First-principles data

Task: estimate the GFN1-xTB (tight binding) result for ordered Sn$_{0.25}$Si$_{0.25}$Ge$_{0.5}$ (P$\bar{4}$m2, tetragonal) ([001] axis strained uniaxially by +2.4%).
Answer: lowest zone-centre optic mode frequency (negative when imaginary) 29.90 cm-1

Task: estimate the SevenNet-0 (machine-learned potential) result for HgZnSTe (P3m1, trigonal) (at 3 GPa).
Answer: lowest zone-centre optic mode frequency (negative when imaginary) 27.07 cm-1

Q: What does DFT (PBEsol) give for ZrVN$_2$ (P$\bar{3}$m1, trigonal) (-4.5% equibiaxial strain in (0001), other strain components zero)?
A: The lowest zone-centre optic mode frequency (negative when imaginary) is 214.3 cm-1.

Task: estimate the DFT (PBEsol) result for MgZn$_2$O$_3$ (P3m1, trigonal).
Answer: lowest zone-centre optic mode frequency (negative when imaginary) 55.79 cm-1

Task: estimate the AM05 result for Cd2AsBr (P3m1).
Answer: lowest zone-centre optic mode frequency (negative when imaginary) 29.50 cm-1

Q: What does DFT (PBEsol) give for Pt2NCl (P-4m2)?
A: The lowest zone-centre optic mode frequency (negative when imaginary) is 101.8 cm-1.

Task: estimate the DFT (PBE) result for CsKClI (R3m, rhombohedral) (shear strain of +2.25% between the [1$\bar{1}$00] and [0001] directions).
Answer: lowest zone-centre optic mode frequency (negative when imaginary) 46.31 cm-1, ε$_∞$ (isotropic average) 2.598 and orientationally averaged refractive index in the long-wavelength limit 1.612

Q: What does DFT (PBE) give for CdMgZn$_2$Se$_4$ (P$\bar{4}$2m, tetragonal)?
A: The lowest zone-centre optic mode frequency (negative when imaginary) is 55.19 cm-1.

Q: What does PET-OMat-S (machine-learned potential) give for Nb$_2$V$_3$Mo$_3$ (Pmm2, orthorhombic)?
A: The lowest zone-centre optic mode frequency (negative when imaginary) is 90.76 cm-1.

Task: estimate the DFT (PBE) result for half-Heusler yttrium palladium bismuthide ([110] axis strained uniaxially by +2%).
Answer: lowest zone-centre optic mode frequency (negative when imaginary) 116.9 cm-1

Task: estimate the r2SCAN meta-GGA result for rhombohedral GaLaO$_3$ (biaxially strained by -1.2% in the (0001) plane).
Answer: lowest zone-centre optic mode frequency (negative when imaginary) -41.61 cm-1

Q: What does SevenNet-0 (machine-learned potential) give for Cu3In2AlO6 (C2/m)?
A: The lowest zone-centre optic mode frequency (negative when imaginary) is 69.23 cm-1.

Q: What does DFT (PBEsol) give for Li$_2$InScO$_4$ (P$\bar{3}$m1, trigonal)?
A: The lowest zone-centre optic mode frequency (negative when imaginary) is -123.7 cm-1 and the ε$_∞$ (isotropic average) is 3.736.

Task: estimate the SevenNet-0 (machine-learned potential) result for La6ZnInC2 (P4/mmm).
Answer: lowest zone-centre optic mode frequency (negative when imaginary) -43.07 cm-1

Q: What does PET-OMat-S (machine-learned potential) give for CdZnSeTe (P3m1, trigonal) (biaxially strained by -1% in the (0001) plane)?
A: The lowest zone-centre optic mode frequency (negative when imaginary) is 34.18 cm-1.

Task: estimate the DFT (PBEsol) result for cesium fluorosilicate (Cs$_2$SiF$_6$) (Fm$\bar{3}$m, cubic) (uniaxial [111] strain of +2%, laterally clamped).
Answer: lowest zone-centre optic mode frequency (negative when imaginary) 56.38 cm-1, ε$_∞$ (isotropic average) 2.033, orientationally averaged refractive index in the long-wavelength limit 1.426 and birefringence (n$_e$ − n$_o$) -0.001
As measured, unstrained Cs2SiF6 (cubic, Fm-3m) has a refractive index of 1.391 (at 589 nm).

Q: What does DFT-LDA give for NiSi2 (Fm-3m) (+0.75% shear strain between [001] and [110])?
A: The lowest zone-centre optic mode frequency (negative when imaginary) is 310.6 cm-1.

Task: estimate the DFT (PBE) result for anti-CdI2-type Ti2O (P-3m1) (-3% biaxial strain in the (0001) plane).
Answer: lowest zone-centre optic mode frequency (negative when imaginary) 164.8 cm-1

Task: estimate the r2SCAN meta-GGA result for aluminum nitride (AlN) (F$\bar{4}$3m, cubic) (biaxially strained by +0.8% in the (001) plane).
Answer: lowest zone-centre optic mode frequency (negative when imaginary) 651.3 cm-1 and ε$_∞$ (isotropic average) 4.269
In the lab, unstrained AlN (zinc blende, F-43m) shows an electronic permittivity of 4.2.

Task: estimate the DFT (PBEsol) result for gamma-P3N5 (Imm2) (at 4 GPa).
Answer: lowest zone-centre optic mode frequency (negative when imaginary) 262.9 cm-1, ε$_∞$ (isotropic average) 5.430 and orientationally averaged refractive index in the long-wavelength limit 2.330

Task: estimate the MACE-MPA-0+D3(BJ) (machine-learned potential) result for cubic LAO (Pm$\bar{3}$m, cubic) (+2.25% equibiaxial strain in (001), other strain components zero).
Answer: lowest zone-centre optic mode frequency (negative when imaginary) 100.3 cm-1

Q: What does PET-MAD-S 1.6 (machine-learned potential) give for LiInBiCl (P$\bar{6}$m2, hexagonal)?
A: The lowest zone-centre optic mode frequency (negative when imaginary) is -192.8 cm-1.

Q: What does SevenNet-l3i5 (machine-learned potential) give for ordered Ga$_{0.5}$Al$_{1.5}$S$_3$ (R$\bar{3}$, rhombohedral)?
A: The lowest zone-centre optic mode frequency (negative when imaginary) is 101.8 cm-1.

Task: estimate the PET-OMat-S (machine-learned potential) result for 3R-calcium disilicide.
Answer: lowest zone-centre optic mode frequency (negative when imaginary) 154.7 cm-1

Q: What does SevenNet-0 (machine-learned potential) give for YCd2InO5 (P63/mmc)?
A: The lowest zone-centre optic mode frequency (negative when imaginary) is 23.68 cm-1.

Q: What does MACE-MPA-0+D3(BJ) (machine-learned potential) give for AlSc$_4$InN$_6$ (C2/m, monoclinic)?
A: The lowest zone-centre optic mode frequency (negative when imaginary) is 157.5 cm-1.

Q: What does DFT (PBE) give for TiGe (P6$_3$/mmc, hexagonal)?
A: The lowest zone-centre optic mode frequency (negative when imaginary) is 102.3 cm-1.

Q: What does CHGNet 0.3.0 (machine-learned potential) give for L10 NiFe (P4/mmm) (+0.75% uniaxial strain along [001])?
A: The lowest zone-centre optic mode frequency (negative when imaginary) is 132.7 cm-1.

Task: estimate the DFT (PBE) result for Sc3NbN4 (Pm-3m).
Answer: lowest zone-centre optic mode frequency (negative when imaginary) 219.1 cm-1

Q: What does DFT-LDA give for wurtzite gallium(III) arsenide (P6$_3$mc, hexagonal)?
A: The lowest zone-centre optic mode frequency (negative when imaginary) is 55.92 cm-1.

Q: What does GFN1-xTB (tight binding) give for ordered Sn$_{0.375}$Si$_{0.625}$ (P$\bar{4}$3m, cubic)?
A: The lowest zone-centre optic mode frequency (negative when imaginary) is 30.14 cm-1.

Q: What does DFT-LDA give for ordered CdTe$_{0.25}$S$_{0.75}$ (P$\bar{4}$3m, cubic) ([111] axis strained uniaxially by +2.4%)?
A: The lowest zone-centre optic mode frequency (negative when imaginary) is 45.59 cm-1.